trigonal BaCa2O3 in P-3m1, no. 164
functional: r2SCAN
theoretical density: 4.58 g/cm³
signed distance to the hull of all other phases (positive above): 88 meV/atom
atomization energy per atom: 5.43 eV per atom

ZnIn2S4 in R3m
functional: r²SCAN+rVV10
ΔH_f: -0.76 eV per atom

trigonal RhSi2O(PO4)3 in P321, no. 150
functional: r2SCAN
net magnetic moment μ: 0.00 μB/atom

cubic elemental tantalum(110) in Im-3m, no. 229
functional: r2SCAN
workfunction: 4.85 eV
measured: work function = 4.8 eV (single crystal, (110) face, linear temperature fit extrapolated to 0 K, thermionic emission)

Sr5Ge2N6 in C2/c
functional: r²SCAN+rVV10
net magnetic moment μ: 0.00 μB/atom

tetragonal CdZnTe2 in I-42d, no. 122, point defect Li_Zn
functional: a hydrogen-like model (on r²SCAN+rVV10's band mass)
remark: a hydrogen-like estimate
acceptor level above the VBM: 0.05 eV
ionization energy of the deepest defect level, measured from the nearer band edge: 0.05 eV

monoclinic ZnRuO4 in P2/c, no. 13, point defect B_i
functional: r2SCAN
ΔV_rel(B_i): 8.7 Å3
change in the cell's net magnetic moment due to a single boron interstitial: 1.06 μB

α-zinc metaphosphate
functional: r2SCAN
G-modulus: 45 GPa
Young's modulus: 116 GPa

trigonal Cs2Mg3SnP4 in P-3m1, no. 164
functional: HSE06
net magnetic moment μ: 0.00 μB/atom

Ag2In2SeS3 in C2
functional: HSE06
calculated minimum direct band gap: 1.34 eV
calculated band gap including spin-orbit coupling: 1.33 eV

orthorhombic ThNbGe2(102) in Pnma, no. 62
functional: r²SCAN+rVV10
surface energy: 1.65 J m-2

cubic Pd3Se4(111) in Fd-3m, no. 227
functional: RPBE
oxygen adsorption energy calculated with the RPBE functional: 1.95 eV
CO adsorption energy (RPBE): -0.96 eV
ΔE(*O) − ΔE(*CO) (GGA-RPBE): 2.903 eV

cubic Ag4(SO4)Te in P213, no. 198
functional: r2SCAN
net magnetic moment μ: 0.00 μB/atom

cubic La3HfO in Pm-3m, no. 221
functional: r²SCAN+rVV10
G-modulus: 34 GPa
Young's modulus: 89 GPa

Ca2In in P63/mmc
functional: r2SCAN
bulk modulus K: 31 GPa

orthorhombic Mg2VN3 in Cmc21, no. 36
functional: HSE06
K_HSE06: 140 GPa
modulus of rigidity from HSE06: 61 GPa
modulus of elasticity (HSE06): 160 GPa

cubic Sc4C3 in I-43d, no. 220
functional: the study of doping limits (r²SCAN+rVV10, against HSE06's band edges)
n-type Fermi-level limit below E_C: -0.33 eV
p-type doping limit above the VBM: -0.50 eV
larger of the n-type and p-type doping limits: -0.33 eV

Ag2HgGeTe3Se in Cm, (010) surface
functional: r²SCAN+rVV10
surface energy: 0.45 J m-2

rhombohedral silicon monotelluride in R3m, no. 160
functional: HSE06 with spin-orbit coupling where it matters, averaged at 300 K, over all directions
average hole effective mass (HSE06): 0.11 m_e

orthorhombic Ag5Cd3 in Cmmm, no. 65
functional: r²SCAN+rVV10
mean atomic volume: 18.0 Å^3/atom

orthorhombic Rb2ZnAlF7 in Imma, no. 74
functional: r2SCAN
mean atomic volume: 14.5 Å^3/atom

hexagonal ThCu3 in P63/mmc, no. 194
functional: r2SCAN
mean atomic volume: 17.9 Å^3/atom

AcPtI in P-3m1
functional: derived from a search for surface states (r²SCAN)
bulk bandgap retention at the surface with a semilocal functional: 100 %

RbCrSe2 in R3m
functional: r²SCAN+rVV10
mean atomic volume: 24.4 Å^3/atom